Within GGA-PBE, ZnCdMgO$_{3}$ (P3m1, no. 156) (-3% biaxial strain parallel to (0001), zero out-of-plane strain) is found to have a hole conductivity effective mass (directional harmonic mean) of 1.012 m_0. Within r2SCAN meta-GGA, Si$_{2}$CGe (I$\bar{4}$2d, no. 122) (-1% isotropic strain within the (001) plane) is found to have a hole conductivity effective mass (directional harmonic mean) of 0.847 m_0, a strain energy per atom of 2.511 meV atom⁻¹ and a mean in-plane stress σ$_{∥}$ (positive = tensile) of -2.681 GPa. Ge$_{3}$HfO$_{8}$ (Immm, no. 71) (uniaxial [010] strain of -0.75%) was studied in GGA-PBEsol, where its hole conductivity effective mass (directional harmonic mean) equals 1.511 m_0, its strain energy per atom equals 0.712 meV atom⁻¹ and its longitudinal stress in uniaxial tension (+) or compression (−) equals -2.571 GPa. Ge5SnN8 (Pm) was studied in revPBE (remark: doubtful), where its hole conductivity effective mass (directional harmonic mean) equals 6.362 m_0. Within GLLB-SC, H$_{4}$SnN$_{2}$F$_{2}$ (C2/m, no. 12) (+1.5% shear deformation between [001] and [010]) (remark: doubtful) is found to have a hole conductivity effective mass (directional harmonic mean) of 1.127 m_0. Within r2SCAN meta-GGA, VLuS$_{4}$ (I4$_{1}$/amd, no. 141) (uniaxial [110] strain of -3%) is found to have a hole conductivity effective mass (directional harmonic mean) of 1.231 m_0, a strain energy per atom of 1.978 meV atom⁻¹ and a longitudinal stress in uniaxial tension (+) or compression (−) of -0.857 GPa. Within DFT-LDA, TaLuO$_{4}$ (P$\bar{4}$m2, no. 115) is found to have a hole conductivity effective mass (directional harmonic mean) of 1.354 m_0. In2GaAlO6 (R3) was studied in WC, where its hole conductivity effective mass (directional harmonic mean) equals 1.956 m_0.